{"compound": "Sn2GeZnO4", "space_group": "No. 6", "method": "HSE06", "remark": "doubtful: it includes the strain energy of another functional's geometry", "enthalpy of mixing ΔH_mix from the Pm end members Sn3ZnO4 and Ge3ZnO4 [meV atom⁻¹]": 6.611}